DFT results

1. RhPtZnGa in Pmmm: BLYP density of states within about 0.2 eV of the Fermi level 0.256 states/eV per atom